Computed values

A sheet of MnSnSe4 [C2/m] (1 layer) was studied in PBEsol+SOC, where its magnetic moment equals 0.5 μB/atom.